Within r2SCAN-L, YMn2B2 (I4/mmm) is found to have a magnetic moment of 0.37 μB/atom.